When CuIr₂Ta [I4/mmm] is calculated with optB88-vdW (remark: doubtful: it includes the strain energy of another functional's geometry), the formation energy from the elements is -0.48 eV per atom.
We ran PBEsol+SOC on Co2NiFe3 [C2/m] and found that its magnetization M is 1.95 μB/atom.